Computed values

Pd$_{7}$Se$_{2}$ (P2$_{1}$/c), aluminum dissolved at low concentration | r²SCAN (remark: it replaces Se; with a chemical potential of -0.8 eV for the replaced atom) | E$_{sol}$ relative to the pure solute element -2.30 eV
TiAl3 (I4/mmm), dilute Te solute | r²SCAN (remark: it replaces Al; with a chemical potential of -0.34 eV for the replaced atom) | E$_{sol}$ relative to the pure solute element 0.54 eV
face-centered cubic metallic silver, hafnium dissolved at low concentration | r²SCAN (remark: it replaces Ag) | E$_{sol}$ relative to the pure solute element 0.56 eV | enthalpy of solution at saturation 0.78 eV | ΔV 3.4 Å³ per solute atom | strongest solute–vacancy binding energy among neighboring sites -0.12 eV
Ga$_{3}$Hf$_{2}$ (Fdd2), zinc dissolved at low concentration | r²SCAN (remark: it replaces Ga; with a chemical potential of -0.39 eV for the replaced atom) | E$_{sol}$ relative to the pure solute element -0.02 eV
As$_{7}$In$_{8}$Sb (F$\bar{4}$3m), vanadium dissolved at low concentration | r2SCAN+rVV10 (remark: it replaces In; with a chemical potential of -0.4 eV for the replaced atom) | E$_{sol}$ relative to the pure solute element 0.23 eV
molybdenum (Im$\bar{3}$m), germanium dissolved at low concentration | r²SCAN (remark: it replaces Mo) | E$_{sol}$ relative to the pure solute element -0.02 eV | enthalpy of solution at saturation 0.60 eV | ΔV -1.7 Å³ per solute atom | strongest solute–vacancy binding energy among neighboring sites 0.31 eV
Ni$_{4}$Sn$_{2}$Sr (I4/mcm), rhodium dissolved at low concentration | r²SCAN (remark: it replaces Ni; with a chemical potential of 0.0 eV for the replaced atom) | E$_{sol}$ relative to the pure solute element -0.33 eV
CaIr$_{3}$Si$_{7}$ (R$\bar{3}$c), gallium dissolved at low concentration | r²SCAN (remark: it replaces Si; with a chemical potential of -0.13 eV for the replaced atom) | E$_{sol}$ relative to the pure solute element 0.33 eV